According to transition-state theory on rev-vdW-DF2//r2SCAN+rVV10, the reaction Ru(EtCp)(NC4H4) → Ru(NC4H4)* + EtCp* (Ru(EtCp)(NC4H4) = (ethylcyclopentadienyl)(pyrrolyl)ruthenium) on Cu(111) (clean surface) (0.88 nm² cell, gas at 10 Pa) (remark: this method missed its lab check on sticking probabilities; a lower, reacted state exists; crowded by its periodic images; the saddle may be that of another motion; with estimated vibrations) has a log k (base 10, k in s⁻¹) for the surface reaction from the adsorbed state at 250 °C of -10.3.
According to ωB97M-V/SMD//B3LYP-D4, the Si-N bond-breaking reaction in wet etching of silicon nitride (modeled as a Si(OH)3-NHSiH3 cluster) by aqueous OH⁻ with N(CH3)4⁺ (3 further explicit waters, etchant at 1 mol/L, its parts already together, associative path) (remark: this method missed its lab check) has an Eel(reactant complex) − Eel(separated reactants) of -85.5 kJ mol⁻¹, a ΔE_elec of TS1 (Si-O formation) vs. separated reactants of -41.6 kJ mol⁻¹, an electronic energy of adduct IM1 with respect to the separated reactants of -82.1 kJ mol⁻¹, an electronic energy of TS2 (H transfer) relative to the separated reactants of -35.7 kJ mol⁻¹, a ΔE_elec of INT2 (adduct) vs. separated reactants of -49.1 kJ mol⁻¹ and a ΔEel(TS3, Si–N cleavage + H transfer) vs. separated reactants of -45.0 kJ mol⁻¹.
According to r2SCAN+rVV10//rev-vdW-DF2, the reaction SiClI2* → SiI2* + Cl* on Si-terminated C54-TiSi2(111) (remark: not checked against measurements) has a reaction energy at infinite separation of the adsorbed species of 0.04 eV.
At the harmonic transition-state theory on RPBE//rev-vdW-DF2 level, the loss of one Br atom from adsorbed Al(CH3)Br2 to the Mo(321) surface, leaving Al(CH3)Br* and Br* (remark: no saddle, as the path falls straight to the products; a reactant or product has no intact minimum; further bonds break past the saddle) shows a 300 °C reverse rate constant per site at unit coverages, log10(k/s⁻¹) of 7.6.
At the scalar-relativistic r2SCAN level, the cadmium–iridium neutral-atom pair in isolation (lowest electronic state found, relative to the separate atoms) (remark: not checked against measurements) shows a pair interaction energy at an interatomic distance of 0.4 Å of 8181.6 eV, a pair interaction energy at an interatomic distance of 0.45 Å of 5669.1 eV, a pair interaction energy at an interatomic distance of 0.5 Å of 4049.5 eV, a pair interaction energy at an interatomic distance of 0.6 Å of 2218.2 eV, a pair interaction energy at an interatomic distance of 0.7 Å of 1271.6 eV and a pair interaction energy at an interatomic distance of 0.8 Å of 744.1 eV.
At the PBE0-D3(BJ)/SMD//B3LYP-D4 with 12 explicit outer waters level, NH3 binding to [Bi(NH3)4(H2O)4]³⁺ in water (giving [Bi(NH3)5(H2O)3]³⁺ + H2O) (remark: the same calculation in ωB97M-V/SMD missed its lab check; the method's mean absolute error on like measurements is 2.2 log units) shows a decadic logarithm of the complexation constant at 25 °C of -0.2.
At the r2SCAN-D4//ωB97X-D3(BJ) level, dissociative electron attachment to gas-phase WOCl yielding WO⁻ + Cl (remark: not checked against measurements) shows an Eth (thermochemical, 0 K) of 3.81 eV.
According to DFT-PBEsol, randomly placed Al atoms on Li sites in LiAl (Fd-3m) (6.2 per 100 lattice sites, or 12% of the Li sites) (remark: a cell changed shape, which a film might not allow) has a typical nearest-neighbor distance d(Li–Li) of 2.78 Å, a typical nearest-neighbor distance from Li to Al of 2.74 Å and a typical nearest-neighbor distance d(Al–Al) of 2.75 Å.
At the LAK on r2SCAN geometries level, a Ga atom (neighbours O at 1.82, 1.82 and 1.83 Å; nearest metal Ga at 2.90 Å; 1.79 Å from the defect) at an O vacancy (charge +1; the missing O was bonded to 2 Ga and 1 Zn; nearest metals Ga at 1.8 Å, Ga at 2.0 Å, Zn at 2.6 Å, Zn at 3.0 Å and Zn at 3.4 Å) in amorphous GaZnO_x (Ga/Zn = 1/5) (remark: a learned potential made the glass; this form is never the stable one in HSE06) shows an atomic s spin population ρs in the PAW sphere of 0.029 electrons, a p-orbital spin population in the atom's PAW sphere of 0.059 electrons and a d spin density integrated over the atom's PAW sphere of 0.016 electrons.
According to r2SCAN with spin–orbit coupling + Boltzmann transport with a constant mean free path, SrHg (Pm-3m) (r2SCAN structure) (remark: the same calculation in r2SCAN missed its lab check) has an ordinary RH (295 K, B → 0) of -0.471 ×10⁻¹⁰ m³/C.
According to DD-RSH-CAM, a rhenium atom occupying an aluminum lattice site (ReAl) in wurtzite AlN has a minimum Re–N interatomic distance in charge state +1 of 1.91 Å, a distance of the Re atom from the lattice site, charge +1 of 0.26 Å, a minimum Re–N interatomic distance in charge state 0 of 1.99 Å, a distance of the Re atom from the lattice site, charge 0 of 0.37 Å, a minimum Re–N interatomic distance in charge state -1 of 2.11 Å and a distance of the Re atom from the lattice site, charge -1 of 0.11 Å.
According to PBE0-D3(BJ)/SMD//B3LYP-D4 with no outer waters, the aqueous conversion of [SrCl(OH)(H2O)5] (distorted pentagonal bipyramidal, singlet) to [SrCl(OH)(H2O)3] (trigonal bipyramidal, singlet) (balanced by liquid water) (remark: not checked against measurements) has a ΔG° at 25 °C of 16.5 kJ mol⁻¹.